DFT-HSE06 predicts that Ti2Si3C5 [Cm, #8] has a calculated band gap of 2.0 eV.
DFT-HSE06 gives the (10-10) surface of Y3PdZn3Si2 [P-62m] (5.9 Å film) a calculated band gap of 0.0 eV.
DFT-r2SCAN predicts that the (11-20) surface of FeCu2Al4 [R-3m] (10.2 Å film) has a calculated band gap of 0.0 eV.
HSE06+D3 predicts that a two-dimensional (2D) nanosheet of WSTe [Pm, #6] (2 ML) has a calculated band gap of 1.7 eV.
HISS predicts that Ru3Ti5 [P4/mmm, #123] has a calculated band gap of 0.0 eV.
BEEF-vdW gives the (110) surface of Co2V2O7 [C2/m] (9.8 Å film) a calculated band gap of 0.0 eV.
DFT-HSE06 gives a two-dimensional (2D) nanosheet of CoSeBr [C2/m, #12] (2 ML) a calculated band gap of 2.1 eV.
DFT-HSE06 predicts that the (100) face of NiCoRu [C2/m, #12] (10.5 Å slab) has a calculated band gap of 0.0 eV.
DFT-HSE06 predicts that a (001)-oriented film of ZrGe3 (with a thickness of about 10 Å) has a calculated band gap of 0.0 eV.
DFT-HSE06 gives the (001) face of Mo3Ta [P4/nmm, #129] (12.7 Å slab) a calculated band gap of 0.0 eV.
DFT-HSE06 gives Zr3Al2 [P42/mnm] a calculated band gap of 0.0 eV. Measurements on it find a band gap of 0 eV (metallic, no gap).
DFT-HSE06 gives NbPd8 [I4/mmm] a calculated band gap of 0.0 eV.
DFT-HSE06 gives the (100) face of Ga2InN2As [Imm2, #44] (5.2 Å slab) (remark: doubtful) a calculated band gap of 0.3 eV.
DFT-HSE06 gives Nb2V2CN3 [P3m1] a calculated band gap of 0.0 eV.
DFT-PBEsol predicts that the (010) surface of TaNb2Mo3 [Amm2] (8.0 Å film) has a calculated band gap of 0.0 eV.
DFT-HSE06 gives the (10-10) face of Pt2SrGe [P63/mmc, #194] (11.3 Å slab) a calculated band gap of 0.0 eV.
DFT-HSE06 gives the (11-20) face of CuPtNb [P-6m2, #187] (8.6 Å slab) a calculated band gap of 0.0 eV.
vdW-DF-C09 predicts that the (010) surface of AgCuAl [P21/m] (11.0 Å film) has a calculated band gap of 0.0 eV.
BLYP predicts that the (100) face of Pt4Si [P4/nmm, #129] (3.9 Å slab) has a calculated band gap of 0.0 eV.
HISS predicts that L12 MnNi3 [Pm-3m] has a calculated band gap of 0.0 eV. Experimentally, it has a band gap of 0 eV (ordered fcc, metallic, no gap).
HSE06+D3 predicts that a two-dimensional (2D) nanosheet of Zr2HfS3Se3 [R3, #146] (2 ML) has a calculated band gap of 1.4 eV.
TASK gives CrMoC [P3m1, #156] a calculated band gap of 0.0 eV.
GW (G0W0@PBEsol) predicts that ZnLi4N2 [R-3m, #166] has a calculated band gap of 2.0 eV.
DFT-HSE06 predicts that La2Cu2GeSn [P-6m2, #187] has a calculated band gap of 0.0 eV.